According to an optimally tuned hybrid (PBE-based), ZrSi2O6 (space group C2/c) has a tuned fraction of short-range exact exchange of 32.9 % and a spatial spread of the Wannier orbital on which the hybrid functional is tuned of 0.96 Å².

At the r2SCAN, from the optical spectrum level, Co4Mn3Ge6 (space group Cmm2) shows a plasma frequency ωp of the free electrons of 2.72 eV.

According to DFT (r2SCAN), Hf3ScN4 (space group Pm-3m) has an energy width ΔE of the transparent range above the lowest plasmon resonance of 0.15 eV, an energy width of the hyperbolic regime of 0.00 eV, a C*ab of 14, a L* value of 97, a color coordinate a* of -5 and a b* component in CIE L*a*b* color space of 13.

At the DFT (r2SCAN) level, Al2Te4O11 (space group P21/c) shows a total magnetic moment per atom of 0.00 μB/atom.

At the DFT (r2SCAN) level, Mg23Sr6 (space group Fm-3m) shows a formation energy of -0.08 eV/atom.

According to G0W0 with spin-orbit coupling, Sr5(PO4)3F (space group P63/m) has a computed E_gap of 8.54 eV.

At the hybrid DFT (HSE06) level, Ti3W2O12 (space group Pbcn) shows an average volume per atom of 16.4 Å³ per atom.

According to r2SCAN, for the best-conducting or the mean polarisation, AlCu6Ge (space group Pmm2) has an Epl of the lowest plasmon mode (best-conducting or average polarization) of 16.89 eV.